crystal, space group, case, functional, remark, result
adsorbate-free Rh(111), -, "surface Rh atom (bonded to 9 Rh, and to 2 C of the adsorbate; 0.2 Å above the adsorbate-free surface's top heavy atom) beside reacted thiophene (rearranged), surface coverage 1.01 nm⁻²", r2SCAN ΔSCF on r2SCAN+rVV10 geometries, "its lab check passed, but had no case like this; other products may be lower", "core-level Rh 3d5/2 binding energy (from the Fermi level, calibrated to one measured line) 307.10 eV; core-level Rh 3d5/2 binding-energy shift (relative to the substrate's own line) -0.12 eV; initial-state part of the Rh 3d5/2 shift (relative to the substrate's own line) -0.35 eV; final-state (screening) part of the Rh 3d5/2 shift (relative to the substrate's own line) 0.23 eV"
amorphous In-Ga-Zn oxide (In:Ga:Zn = 2:1:1), -, "Ga atom (bonded to 5 O; 3.76 Å from the defect) at an O vacancy holding one H (charge +1; as H on metal; the missing O was bonded to 2 Ga and 1 Zn; nearest metals Ga at 1.8 Å, Zn at 1.9 Å, Ga at 2.6 Å, Ga at 2.7 Å and Ga at 3.7 Å)", LAK on r2SCAN geometries, such values missed their lab check; a learned potential made the glass, quadrupole coupling C_Q of ⁷¹Ga 9.6 MHz
wurtzite GaN, P63mc, "interstitial F next to interstitial H, charge 0, Cs symmetry, atom: the defect's H, with 1 N as neighbours", DFT-r2SCAN, -, "on-site force constant (stiffest axis, with all other atoms held) 44.1 eV/Å²; on-site force constant (middle axis, with all other atoms held) 3.74 eV/Å²; on-site force constant (softest axis, with all other atoms held) 1.92 eV/Å²; harmonic zero-point energy with H less that with D 91 meV"
LiF surface with (100) orientation, -, "reaction Li* + NH3(g) → Li(NH3)* at a top Li atom (originally bonded to 5 F), 1.18 nm^2 surface supercell", HSE06-D3(BJ)//r2SCAN+rVV10, not checked against measurements, reaction energy of the ligand's uptake -0.41 eV
amorphous Si3N4 with 4.3 NH2 and 4.3 NH per nm², -, "reaction N-H* + MoO2Cl2 → N-MoO2Cl* + HCl at a full inhibitor layer of butanoic acid (bound by nPrCOOH + NH2* → C4H7O2* + NH3; 4.3 per nm²), 1.16 nm² cell, gas at 10 Pa", transition-state theory on rev-vdW-DF2//r2SCAN+rVV10, not checked against measurements; its edge-sharing tetrahedra may be unusually reactive; one patch of a glass that a learned potential made; the slab has a lower form; with estimated vibrations, Arrhenius activation energy of the reaction from the adsorbed state (400 °C) 1.46 eV; log10 of the rate constant of the reaction from the adsorbed state in s⁻¹ (400 °C) 2.3; log10 of the reverse rate constant in s⁻¹ (400 °C) 7.7; Arrhenius activation energy of desorption of the gaseous product (400 °C) 0.42 eV; log10 of the rate constant of desorption of the gaseous product in s⁻¹ (400 °C) 12.1; log10 of the reaction probability per collision (400 °C) -9.6
S-doped (10-11)[1-210] symmetric tilt grain boundary in hcp Ru, -, "Ru-site substitution, solute areal density 7.6 nm⁻²", PBEsol + Landauer transport, the same calculation in r2SCAN missed its lab check on pure metals' clean boundaries; the solute changed the boundary's structure; may not be converged, specific resistance added to the clean boundary's 0.526 fΩ m²; specific resistance 0.810 fΩ m²; mean electron reflection probability 56.7 %; Landauer conductance per area 0.7004 ×10¹⁵ S/m²
electron-impact fragmentation of B(GeH3)Cl2 gas into the cation B(GeH3)Cl⁺ and the atomic anion Cl⁻, -, -, B2GP-PLYP-D3(BJ)//ωB97X-D3(BJ), not checked against measurements, thermochemical threshold energy at 0 K 8.30 eV
homogeneous gas reaction in which RuOF4 and AlCl3 swap ligands to yield RuOClF3 and AlCl2F, -, -, r2SCAN-D4//ωB97X-D3(BJ), not checked against measurements, reaction enthalpy at 298 K -59.1 kJ/mol